Simulation summary

According to HSE06+D3, SnSSe (space group C2/c) has a volume per atom of 25.1 Å³ per atom.

At the HSE06 hybrid DFT level, LiBa3SrBi3O12 (space group R-3m) shows a volume per atom of 15.0 Å³ per atom.

At the DFT (PBEsol) level, IrNi2RuCu2 (space group C2/m) shows a volume per atom of 11.9 Å³ per atom.

At the DFT (PBEsol) level, Li2ZnHfS4 (space group P-42m) shows a volume per atom of 20.9 Å³ per atom.